Task: estimate the r2SCAN+rVV10 result for the CdBe3Se4 (130) surface (#33).
Answer: surface energy γ 0.56 J/m^2